Computed values

scattering in proportion to the density of states in r2SCAN predicts that SbAsTe3 (P-3m1) (temperature: 300, doping: 18) has an n-type Seebeck coefficient S at 10¹⁸ cm⁻³ and 300 K (DOS-proportional scattering) of -374 μV/K and a S (p = 10¹⁸ cm⁻³, T = 300 K, τ⁻¹ ∝ DOS) of 303 μV/K.